{"compound": "Ni₃Ta₂Ge", "space_group": "P6₃/mmc", "method": "DFT (r2SCAN)", "density [g/cm³]": 12.80, "crystal binding energy relative to isolated atoms [eV/atom]": 5.99, "DOS at E_F [per eV per atom]": 0.512}
{"compound": "IrMg₂H₇", "space_group": "Fm-3m", "method": "DFT (r2SCAN)", "density [g/cm³]": 5.60, "crystal binding energy relative to isolated atoms [eV/atom]": 2.91}
{"compound": "SnK₂Se₃", "space_group": "P2₁/c", "experiment": "SnK2Se3 (triclinic, P-1): density 3.53 g/cm³ (single crystal, calculated from X-ray cell)", "method": "r²SCAN+rVV10", "density [g/cm³]": 3.57, "signed distance to the hull of all other phases (positive above) [meV atom⁻¹]": 11, "crystal binding energy relative to isolated atoms [eV/atom]": 3.28}
{"compound": "GaMnFe₂", "space_group": "P4/mmm", "method": "DFT (r2SCAN)", "density [g/cm³]": 7.78, "signed distance to the hull of all other phases (positive above) [meV atom⁻¹]": 24, "crystal binding energy relative to isolated atoms [eV/atom]": 3.96, "DOS at E_F [per eV per atom]": 0.57}
{"compound": "rhombohedral LaOF", "experiment": "LaOF (phase not stated): density 6.02 g/cm³", "method": "DFT (r2SCAN)", "density [g/cm³]": 6.04, "signed distance to the hull of all other phases (positive above) [meV atom⁻¹]": -58, "crystal binding energy relative to isolated atoms [eV/atom]": 6.71}
{"compound": "YOBr", "space_group": "R-3m", "method": "vdW-DF3-opt2", "density [g/cm³]": 4.93, "signed distance to the hull of all other phases (positive above) [meV atom⁻¹]": 12}
{"compound": "In₂CdSe₄", "space_group": "I-42m", "experiment": "In2CdSe4 (P-42m): density 5.54 g/cm³ (direct experimental density, not x-ray)", "method": "r²SCAN+rVV10", "density [g/cm³]": 5.50, "crystal binding energy relative to isolated atoms [eV/atom]": 3.20}
{"compound": "ZrLiTe₂", "space_group": "P6₃/mmc", "method": "DFT (r2SCAN)", "density [g/cm³]": 5.82, "crystal binding energy relative to isolated atoms [eV/atom]": 4.08, "DOS at E_F [per eV per atom]": 0.17}
{"compound": "K2SnAs2", "space_group": "Ibam", "method": "r²SCAN+rVV10", "density [g/cm³]": 3.48, "signed distance to the hull of all other phases (positive above) [meV atom⁻¹]": 14, "crystal binding energy relative to isolated atoms [eV/atom]": 2.82}
{"compound": "RhYB₂", "space_group": "Pnma", "method": "DFT (r2SCAN)", "density [g/cm³]": 7.06, "signed distance to the hull of all other phases (positive above) [meV atom⁻¹]": -31, "crystal binding energy relative to isolated atoms [eV/atom]": 6.26, "DOS at E_F [per eV per atom]": 0.09}
{"compound": "O3-NaCoO2", "space_group": "R-3m", "method": "r²SCAN+U", "density [g/cm³]": 5.09, "signed distance to the hull of all other phases (positive above) [meV atom⁻¹]": -78}
{"compound": "LiB", "space_group": "R-3m", "method": "DFT (r2SCAN)", "density [g/cm³]": 1.29, "signed distance to the hull of all other phases (positive above) [meV atom⁻¹]": 41, "crystal binding energy relative to isolated atoms [eV/atom]": 4.08, "DOS at E_F [per eV per atom]": 0.15}
{"compound": "Mo₃O₉·H₂O", "space_group": "Cm", "method": "r²SCAN+rVV10", "density [g/cm³]": 4.20, "signed distance to the hull of all other phases (positive above) [meV atom⁻¹]": 6, "crystal binding energy relative to isolated atoms [eV/atom]": 5.30}
{"compound": "MgPo", "space_group": "F-43m", "experiment": "MgPo (NiAs type, P63/mmc): density 6.7 g/cm³ (calculated from lattice parameters)", "method": "r²SCAN+rVV10", "density [g/cm³]": 5.33, "signed distance to the hull of all other phases (positive above) [meV atom⁻¹]": -367, "crystal binding energy relative to isolated atoms [eV/atom]": 2.86}
{"compound": "In₂Tl₂Te₃", "space_group": "R-3m", "method": "r²SCAN+rVV10", "density [g/cm³]": 6.71, "crystal binding energy relative to isolated atoms [eV/atom]": 2.86, "DOS at E_F [per eV per atom]": 0.11}
{"compound": "BePtSi₃", "space_group": "P3m1", "method": "DFT (r2SCAN)", "density [g/cm³]": 5.59, "signed distance to the hull of all other phases (positive above) [meV atom⁻¹]": 168, "crystal binding energy relative to isolated atoms [eV/atom]": 4.88, "DOS at E_F [per eV per atom]": 0.36}
{"compound": "inverse Heusler CoFe₂Si", "space_group": "F-43m", "method": "DFT (r2SCAN)", "density [g/cm³]": 7.65, "signed distance to the hull of all other phases (positive above) [meV atom⁻¹]": 8, "crystal binding energy relative to isolated atoms [eV/atom]": 5.00, "DOS at E_F [per eV per atom]": 0.56}
{"compound": "MgPtAl", "space_group": "P4/nmm", "method": "DFT (r2SCAN)", "density [g/cm³]": 7.79, "signed distance to the hull of all other phases (positive above) [meV atom⁻¹]": 79, "crystal binding energy relative to isolated atoms [eV/atom]": 4.50, "DOS at E_F [per eV per atom]": 0.36}
{"compound": "AuNa₃Se₂", "space_group": "R-3c", "method": "r²SCAN+rVV10", "density [g/cm³]": 4.65, "signed distance to the hull of all other phases (positive above) [meV atom⁻¹]": -31, "crystal binding energy relative to isolated atoms [eV/atom]": 3.10}
{"compound": "Au₂Sr₃Te₂", "space_group": "R-3m", "method": "DFT (r2SCAN)", "density [g/cm³]": 6.64, "signed distance to the hull of all other phases (positive above) [meV atom⁻¹]": 18, "crystal binding energy relative to isolated atoms [eV/atom]": 3.88, "DOS at E_F [per eV per atom]": 0.08}
{"compound": "Ta₁₀HfO₂₅", "space_group": "P-4m2", "method": "DFT (r2SCAN)", "density [g/cm³]": 8.09, "signed distance to the hull of all other phases (positive above) [meV atom⁻¹]": 77, "crystal binding energy relative to isolated atoms [eV/atom]": 7.37, "DOS at E_F [per eV per atom]": 0.33}
{"compound": "LaRhGe2", "space_group": "Cmcm", "method": "DFT (r2SCAN)", "density [g/cm³]": 7.77, "signed distance to the hull of all other phases (positive above) [meV atom⁻¹]": -13, "crystal binding energy relative to isolated atoms [eV/atom]": 5.21, "DOS at E_F [per eV per atom]": 0.44}
{"compound": "Ir₂S₃", "space_group": "Pbcn", "experiment": "density 10.2 g/cm³ (orthorhombic, 298 K), cohesive energy 5.06 eV per atom", "method": "DFT (r2SCAN)", "density [g/cm³]": 10.10, "signed distance to the hull of all other phases (positive above) [meV atom⁻¹]": -18, "crystal binding energy relative to isolated atoms [eV/atom]": 5.13}
{"compound": "Na₃SbAs₂F₁₈", "space_group": "P312", "method": "DFT (r2SCAN)", "density [g/cm³]": 3.44, "signed distance to the hull of all other phases (positive above) [meV atom⁻¹]": 3, "crystal binding energy relative to isolated atoms [eV/atom]": 3.77}
{"compound": "BiTlS₂", "space_group": "Fd-3m", "method": "r²SCAN+rVV10", "density [g/cm³]": 7.49, "signed distance to the hull of all other phases (positive above) [meV atom⁻¹]": 17, "crystal binding energy relative to isolated atoms [eV/atom]": 3.25}
{"compound": "MoWB₂", "space_group": "I4₁md", "method": "DFT (r2SCAN)", "density [g/cm³]": 12.14, "signed distance to the hull of all other phases (positive above) [meV atom⁻¹]": -2, "crystal binding energy relative to isolated atoms [eV/atom]": 6.95, "DOS at E_F [per eV per atom]": 0.30}
{"compound": "ScCuTl₂Cl₆", "space_group": "Fm-3m", "method": "DFT (r2SCAN)", "density [g/cm³]": 4.89, "crystal binding energy relative to isolated atoms [eV/atom]": 3.56}
{"compound": "ZrBaCl₆", "space_group": "R-3", "experiment": "ZrBaCl6 (phase not stated): density 3.15 g/cm³ (298 K)", "method": "r²SCAN+rVV10", "density [g/cm³]": 3.09, "crystal binding energy relative to isolated atoms [eV/atom]": 4.47}
{"compound": "LuLi₉", "space_group": "R-3m", "system": "no spin", "method": "DFT (r2SCAN)", "density [g/cm³]": 1.82, "crystal binding energy relative to isolated atoms [eV/atom]": 1.75, "DOS at E_F [per eV per atom]": 0.586}
{"compound": "ZnGa2SiP4", "space_group": "Pmc21", "method": "r²SCAN+rVV10", "density [g/cm³]": 3.81, "crystal binding energy relative to isolated atoms [eV/atom]": 3.79}
{"compound": "Al₂MgS₄", "space_group": "P6₃mc", "method": "r²SCAN+rVV10", "density [g/cm³]": 2.39, "signed distance to the hull of all other phases (positive above) [meV atom⁻¹]": 37, "crystal binding energy relative to isolated atoms [eV/atom]": 4.46}
{"compound": "PbSb₂Te₄", "space_group": "R-3m", "method": "r²SCAN+rVV10", "density [g/cm³]": 6.92, "signed distance to the hull of all other phases (positive above) [meV atom⁻¹]": -4, "crystal binding energy relative to isolated atoms [eV/atom]": 2.88}